Calculated properties

compound & space group & system & method & remark & result \\
\hline
α-germanium & - & Si_{Ge}-Si_{Ge} pair, at the measured lattice, charge 0, D3d symmetry & HSE06 & - & bond length Si-Si (at the defect, 64-site cell, one k-point) 2.372 Å \\
ZrO2(-111) (monoclinic, hydroxylated, bridging OH at 4.5 nm⁻²) & - & O atom (bonded to C and Hf, and to Zr of the surface; one of 2 alike) of intact adsorbed Hf(OMe)4, coverage 0.75 per nm² & r2SCAN on r2SCAN+rVV10 geometries & a bond of the surface opens & Bader charge of O (ground state) -1.25 e; Bader charge of O (with the core hole, counting its charge) -0.74 e; adsorbate's gain of Bader electrons with the core hole (which overstates the charge transfer) 0.19; range of the initial-state O 1s shifts over the like atoms (highest less lowest) 0.06 eV \\
bond cleavage in adsorbed CH3 yielding CH2* + H* on the Mo/Si termination of tetragonal MoSi2(110) & - & - & r2SCAN+rVV10//rev-vdW-DF2 & the same calculation in rev-vdW-DF2 missed its lab check & activation barrier from the adsorbed reactant 0.56 eV \\
Ru(0001) with a quarter monolayer of atomic oxygen adsorbed at hcp hollows in a (2×2) arrangement & - & C atom (in C12H9Co2O6; bonded to C and 2 Co, and to 2 Ru of the surface) of reacted dicobalt hexacarbonyl tert-butylacetylene (split into C12H9Co2O6 (on O and Ru) and H (on Ru)), coverage 0.57 per nm² & PBEsol ΔSCF on r2SCAN+rVV10 geometries & not checked against measurements; other products may be lower & core-level C 1s binding-energy shift (relative to C bonded to H, C and 2 Co in gaseous CCTBA, after adding the adsorbate-free surface's work function) -0.88 eV \\
second TS of Si-N bond scission by HF in aqueous solution (SiF3-NHSiH3 cluster model of silicon nitride) & - & 2 further explicit waters, etchant at 1 mol/L, associative path; at this point: H transfer & ωB97M-V/SMD//B3LYP-D4 & - & Si-N Wiberg bond order (bond to the leaving group) 0.64; intrinsic atomic orbital charge on the central Si 2.03 e; intrinsic atomic orbital charge on the leaving N -1.10 e \\
β-gallium(III) oxide & C2/m, #12 & V_{O}-S_{O} pair, on the O site with 3 Ga neighbours at a mean 1.91 Å and the O site with 3 Ga neighbours at a mean 1.87 Å, net spin 1 μB at charge +1 and 0 μB at charge 0, in a metastable form at charge +1 & r²SCAN & one charge is never the lowest (negative U); the host also self-traps holes; such energies were too low in their lab check & vertical emission energy if radiative (hole capture at charge 0) 0.20 eV; vertical photoionization energy (hole release from charge +1) 2.27 eV \\
single Mo adatom on Co(0001) with Ag in a quarter of its top layer & - & - & RPBE & not checked against measurements; functionals disagree on its spin; the added element's arrangement is assumed & barrier for exchange with a surface atom 1.237 eV \\
a-GaZnO (Ga:Zn = 1:5) & - & Ga atom (bonded to 4 O; 3.16 Å from the defect) at an O vacancy holding one H (charge -1; as H on metal; the missing O was bonded to 1 Ga and 3 Zn; nearest metals Ga at 1.6 Å, Zn at 1.8 Å, Zn at 2.1 Å, Zn at 2.7 Å and Ga at 3.2 Å) & r²SCAN & such values missed their lab check; a learned potential made the glass; metals trap two of the electrons, and in HSE06 such forms are almost never as stable as charge +1 & quadrupole coupling C_Q of ⁷¹Ga 16.4 MHz; field-gradient asymmetry η 0.55 \\
clean GaN(0001)-2×2 with Ga adatoms & - & reaction AsH3(g) → AsH2* + H* (dissociative adsorption; AsH2 goes to the Ga rest atom and H to the Ga adatom) at an adatom and the nearest rest atom (bare Ga and bare Ga), 1.05 nm² cell & rev-vdW-DF2//r2SCAN+rVV10 & r2SCAN+rVV10 missed its lab check on barriers & activation barrier (from the adsorbed state) 0.52 eV; transition-state energy (relative to the separated reactants) -0.34 eV; reverse barrier 1.26 eV \\
octafluorocyclobutane adsorbed on fluorinated bixbyite Y2O3(111), with 3.1 bridging F per nm² & - & coverage 0.52 per nm², intact & r2SCAN+rVV10 & - & shortest bond from adsorbate F to surface Y 2.67 Å; largest change in C-F bond length on adsorption 0.028 Å \\
amorphous indium gallium zinc oxide with an atomic ratio of In:Ga:Zn = 3:1:1 & - & Ga atom (bonded to 4 O; 3.37 Å from the defect) at an O vacancy holding one H (charge +1; as H on metal; the missing O was bonded to 2 In and 1 Ga; nearest metals Ga at 1.8 Å, In at 2.1 Å, In at 2.6 Å, In at 3.2 Å and In at 3.7 Å) & r²SCAN & such values missed their lab check; a learned potential made the glass & quadrupole coupling C_Q of ⁷¹Ga -15.9 MHz; field-gradient asymmetry η 0.80 \\
α-cristobalite SiO2(101), reconstructed and bearing NH2, with 0.6 HCl nm⁻² adsorbed & - & reaction HCl(g) → HCl(surface, split or whole), 1.63 nm² cell & r2SCAN+rVV10 & not checked against measurements; the surface is metastable, as it has a lower form & mean reaction energy (from zero up to this coverage) -0.70 eV \\
amorphous indium gallium zinc oxide with an atomic ratio of In:Ga:Zn = 3:2:1 & - & In atom (bonded to 7 O; 3.88 Å from the defect) at an O vacancy holding one H (charge +1; as H on metal; the missing O was bonded to 1 In, 2 Ga and 1 Zn; nearest metals Ga at 1.8 Å, In at 2.0 Å, Ga at 2.6 Å, Zn at 3.1 Å and Ga at 3.2 Å) & HSE06 on r2SCAN geometries & such values missed their lab check, which had only other elements; a learned potential made the glass; the sign means little, as η is near 1 & quadrupole coupling C_Q of ¹¹⁵In -275 MHz \\
the aqueous oxidation of the Si-Ge bond of Si(OH)3-GeH3 (a cluster model of SiGe) by H2O2 with HCl & - & 3 further explicit waters, etchant at 1 mol/L, its parts already together, multistep oxidation & PBE0-D3(BJ)/SMD//B3LYP-D4 & this method missed its lab check; the change with temperature is unreliable; ωB97M-V's barriers for Ge and SiGe are far above those from measured etch rates & log10 of the Eyring rate per bond in s⁻¹ (80 °C, 1 mol/L of preassociated etchant) 0.0 \\
perovskite SrZrO3 with 1 Al for Zr and 1 interstitial H in 8 formula units & - & lowest arrangement found, stress-free, space group P1, pseudocubic axes a ≤ b ≤ c, single domain at 0 K and fixed strain & LDA & the same calculation in r2SCAN+rVV10 missed its lab check; the cell is polar, so this may be a frozen ferroelectric's response & lowest principal static permittivity 25.7; middle principal static permittivity 30.8; highest principal static permittivity 58.8 \\
gaseous Al2(NMe2)4(Me)2 in the saturated vapor over solid Al2(NMe2)4(Me)2 & - & molecular crystal, space group P21/c, 4 formula units per primitive cell, hypothetical packing copied from the Ga analogue, an ordered model of a disordered crystal & rev-vdW-DF2 & this method missed its lab check on differences between like compounds; melting and decomposition are ignored; this method overstates metal-organics' vapor pressures, on average over tenfold; this functional's sublimation energies depend on the pseudopotentials & mole fraction (at the temperature where the vapor pressure is 1 Torr) 1 \\